adsorbate-free β-Ga2O3(010), surface Ga atom (bonded to 5 O; 1.7 Å below the adsorbate-free surface's top heavy atom) beside reacted SiHMe3 (split into C3H9Si (on O) and H (on Ga)), at a coverage of 0.73/nm² / r2SCAN ΔSCF on r2SCAN+rVV10 geometries (remark: its lab check passed, but had no case like this; the surface is metastable, as it has a lower form; its calibration, in a metal, may not carry over; other products may be lower) / Ga 2p3/2 binding energy (referenced to the vacuum level of the adsorbate-free surface, calibrated to one measured line): 1123.16 eV